At the PBE+D3 level, SiC (P3m1) (remark: doubtful: it includes the strain energy of another functional's geometry) shows an enthalpy of formation of -0.29 eV atom⁻¹. Measurements on SiC (cubic, beta, F-43m) find a formation enthalpy of -65.3 kJ/mol (298.15 K). At the PBE level, Ga3AlP2As2 (Pm) ((001) in-plane biaxial strain of -1.6%) shows an energy difference ΔE with respect to the unstrained lattice of 5.778 meV per atom and a mean biaxial stress (tension positive) of -2.564 GPa. At the r²SCAN level, PtPd3CuAl3 (P4mm) ((100) in-plane biaxial strain of -1.2%) shows a c-axis length of 12.06 angstrom, a volumetric mass density of 9.809 g/cm³, a mean nearest-neighbor separation of 2.603 angstrom, a shortest Pt nearest-neighbour distance of 2.573 angstrom, a maximum distance from Pt to its first-shell neighbors of 3.094 angstrom and a perpendicular strain ε⊥ along the (100) normal of 2.233 %. At the PBE+rVV10L level, Nb2Mo2SSe7 (P3m1) (remark: doubtful) shows a density of electronic states g(E) within roughly 0.4 eV on either side of the Fermi level of 0.384 states/eV per atom. At the PBEsol level, ordered Hf0.25Zr0.75Se2 (Cmmm) shows a density of electronic states g(E) within roughly 0.4 eV on either side of the Fermi level of 0.445 states/eV per atom. According to PBE, PtCuAl2 (P4/mmm) has a cell volume per atom of 14.1 Å^3/atom. According to PBEsol, Co2Ag (I4/mcm) has a net magnetic moment μ of 1.17 Bohr magnetons per atom. According to GFN1-xTB (tight binding), a nanosheet of ordered Zr0.5Ti0.5Se2 (ε_biax = -0.8% in plane) (remark: without LO-TO splitting) has a top zone-centre optical mode of 246 1/cm.